Simulation summary

| Formula | Space group | System | Method | Remark | ΔEB(Zr 3d) relative to the perfect crystal [eV] | Initial-state term of ΔEB(Zr 3d) (defective minus perfect crystal) [eV] | Final-state relaxation contribution to the Zr 3d BE shift from the perfect-lattice value [eV] |
|---|---|---|---|---|---|---|---|
| monoclinic ZrO2 | No. 14 | Bi_{Zr} center, charge +1, atom: Zr with 7 O at 2.05 to 2.30 Å, 3.5 Å from the defect | r²SCAN ΔSCF | such values missed their lab check, which had only other elements | 0.22 | 0.22 | 0.00 |